## NiAs-type TiAs (P63/mmc), at 4 GPa
optB88-vdW results
calculated electronic band gap: 0.00 eV

## InGaAl4N3P3 (No. 8)
r²SCAN-L results
calculated electronic band gap: 0.52 eV

## orthorhombic perovskite SrZrO3 (No. 62)
optB88-vdW results
calculated electronic band gap: 3.81 eV

## HfTiN2O (No. 107), -0.8% biaxial strain in the (110) plane
DFT-r2SCAN results
calculated electronic band gap: 1.30 eV

## NbCo5 intermetallic (No. 65)
HSE12s results
remark: doubtful: the cell isn't fully relaxed
calculated electronic band gap: 0.00 eV

## GaAl3As2PSb (No. 6)
TASK results
calculated electronic band gap: 1.07 eV

## InAl2NP2 (No. 119)
TASK results
calculated electronic band gap: 1.13 eV

## Cs2NaTaTeSe3 (No. 8)
DFT-PBEsol results
calculated electronic band gap: 1.68 eV

## Ir4As4Te3Se (No. 146)
evGW0@r²SCAN results
calculated electronic band gap: 1.30 eV

## Sc6SiGeC2 (Fm-3m), -0.8% biaxial strain in the (001) plane
WC results
calculated electronic band gap: 0.00 eV

## zinc lanthanum oxide ZnLa3O (No. 221), on the lattice of MgLa3O
SCAN results
calculated electronic band gap: 0.00 eV

## tungsten germanide WGe2 (No. 139), -0.75% uniaxial strain along [100]
DFT-PBEsol results
calculated electronic band gap: 0.00 eV

## TaRhCu2 intermetallic (No. 119)
MS1 results
calculated electronic band gap: 0.00 eV

## MgO (Fm-3m)
DFT-HSE06 results
calculated electronic band gap: 6.54 eV
experiment: band gap = 7.6 eV

## ZnAg intermetallic (No. 164)
DFT (LDA) results
calculated electronic band gap: 0.00 eV
experiment: ZnAg (phase not stated): band gap = 0 eV (metallic, no gap)

## barium cobalt copper oxide Ba4CoCuO6 (No. 12)
DFT-HSE06 results
calculated electronic band gap: 2.76 eV